According to r2SCAN+rVV10, the etch step (*O)3SiH + HF(g) + H2O(g) → (*O)2SiHF + *OH + H2O(g) (HF breaking the Si-O back bond, with H2O as the proton's relay) on α-cristobalite SiO2(101) surface with 4.9 Si-H groups per nm² (1.63 nm² cell) (remark: this method missed its lab check on barriers) has an activation barrier (from the adsorbed state) of 0.78 eV, a transition-state energy (relative to the separated reactants) of -0.06 eV and a reverse barrier (from the adsorbed products) of 0.47 eV.